Simulation summary

formula; symmetry; case; method; cell volume per atom [Å³/atom]
orthorhombic Ba2Hf2O5S; Pmmm, orthorhombic; under 9 GPa; PET-OMat-S (machine-learned potential); 15.7